{"compound": "low-density amorphous InGaZnO₄ (5.53 g/cm³)", "system": "Ga atom (bonded to 4 O; 3.98 Å from the defect) at an O vacancy holding one H (charge +1; as H on metal; the missing O was bonded to 1 In, 1 Ga and 1 Zn; nearest metals Zn at 1.9 Å, In at 2.1 Å, Ga at 2.7 Å, Zn at 3.4 Å and Zn at 3.4 Å)", "method": "r²SCAN", "remark": "not checked against measurements; a learned potential made the glass; includes a lasting rearrangement of the glass; without the cell's charged background, about 0.2 eV higher per unit of positive charge; with the core hole its sign may differ", "Ga 1s XPS binding energy shift (initial-state approximation) referenced to the mean of all Ga sites in the defect-free film [eV]": -0.25, "initial-state chemical shift of the Ga 1s XPS binding energy from the same atom's defect-free value [eV]": -0.10}